V2Pt (Fmmm) by MEAM (force field) → lowest Γ-point phonon frequency excluding acoustic modes (imaginary reported as negative) 190.8 1/cm